First-principles data

Formula  Space group  Case  Theory  Remark  Result
tetragonal Pd5HfSc4  P4/mmm, no. 123  -  r2SCAN meta-GGA  -  electronic density of states near the Fermi level (within about 0.2 eV) 0.669 states/eV per atom
tetragonal RhMg2(110) surface  I4/mmm, no. 139  6.7 Å film  rVV10  -  electronic density of states near the Fermi level (within about 0.2 eV) 0.502 states/eV per atom
orthorhombic W6NbTa5(001) surface  Immm, no. 71  20.4 Å film  r2SCAN meta-GGA  -  electronic density of states near the Fermi level (within about 0.2 eV) 0.782 states/eV per atom
hexagonal SnNi3(0001) surface  -  4.2 Å film  DFT (PBEsol)  -  electronic density of states near the Fermi level (within about 0.2 eV) 1.618 states/eV per atom
Zr2VN2  C2/m  -  r²SCAN+SOC  -  electronic density of states near the Fermi level (within about 0.2 eV) 0.391 states/eV per atom
Co2PtSi2  -  (100) film, about 13 Å thick (on the ordered crystal's own axes)  r2SCAN meta-GGA  -  electronic density of states near the Fermi level (within about 0.2 eV) 0.699 states/eV per atom
Mg5Ga2  C2/c  (001) surface, 4.5 Å film  HSE06 hybrid DFT  doubtful  electronic density of states near the Fermi level (within about 0.2 eV) 0.337 states/eV per atom
orthorhombic Pt3Fe2  Fdd2, no. 43  -  BLYP  -  electronic density of states near the Fermi level (within about 0.2 eV) 0.783 states/eV per atom; spin polarisation in the vicinity of the Fermi level -59.80 %; largest single-site spin moment (m_max) 2.967 μB